Calculated properties

crystal	case	theory	remark	result
a shorted capacitor of polar (Pca21) Hf0.5Zr0.5O2 (001) between Ta-ended TaN(111) electrodes	8 cation planes thick, ordered alloy, rock-salt TaN strained to fit the film, abrupt single-domain model, polarization counted from cubic fluorite, with 1/2 O added for each outermost cation at its top interface	PBEsol on r2SCAN+rVV10 geometries	not checked against measurements; an electrode reconstructed	up-minus-down polarization difference in n-type SBH, averaged over both electrodes -0.15 eV; ΔE (P_up state minus P_down state) 0.36 J/m2
ferroelectric orthorhombic (Pca2_1) Hf0.5Zr0.5O2(111) sandwiched between short-circuited Rh(111) electrodes	6 cation planes thick, ordered alloy, fcc Rh strained to fit the film, abrupt single-domain model, polarization counted from cubic fluorite, with 1/2 N added for each outermost cation at its top interface	PBEsol on r2SCAN+rVV10 geometries	not checked against measurements	up-minus-down polarization difference in n-type SBH, averaged over both electrodes -0.20 eV; ΔE (P_up state minus P_down state) -0.24 J/m2
MFM capacitor at V = 0 (film: Pca21 HfO2 (111), both electrodes: Ru (0001))	6 cation planes thick, hcp Ru strained to fit the film, abrupt single-domain model, polarization counted from cubic fluorite, with 1/2 O added for each outermost cation at its top interface	LDA on r2SCAN+rVV10 geometries	not checked against measurements	up-minus-down polarization difference in n-type SBH, averaged over both electrodes 0.01 eV; ΔE (P_up state minus P_down state) -0.51 J/m2
MFM capacitor at V = 0 (film: Pca21 Hf0.5Zr0.5O2 (001), both electrodes: Mo (110))	8 cation planes thick, ordered alloy, bcc Mo strained to fit the film, single domain, polarization counted from cubic fluorite, with Ge in place of all the outermost cations at its top interface	PBEsol on r2SCAN+rVV10 geometries	not checked against measurements; an interface reacted	up-minus-down polarization difference in n-type SBH, averaged over both electrodes -0.72 eV; ΔE (P_up state minus P_down state) -0.26 J/m2
a shorted capacitor of wurtzite Al0.67Sc0.33N (0001) between Pt(111) electrodes	8 cation planes thick, ordered alloy with zigzag chains of the rarer cation, fcc Pt strained to fit the film, abrupt single-domain model, with Ta in place of the metal of the electrode's first plane at its top interface	r2SCAN+rVV10	not checked against measurements; an electrode reconstructed	up-minus-down polarization difference in n-type SBH, averaged over both electrodes 0.31 eV; ΔE (P_up state minus P_down state) 2.34 J/m2; top-electrode voltage that equalises the energies of the two polarisation states (to first order) -1.04 V